Calculated properties

a collision-limit estimate on ωB97M-V//PBE0-D3(BJ) predicts that the gas-phase reaction SnCl3(NEtMe) → SnCl3 + NEtMe (remark: not checked against measurements) has an upper limit of log10 k∞ (k∞ in s⁻¹) at 200 °C of -7.1, an upper limit of log10 k∞ (k∞ in s⁻¹) at 300 °C of -2.5 and an upper limit of log10 k∞ (k∞ in s⁻¹) at 400 °C of 0.8.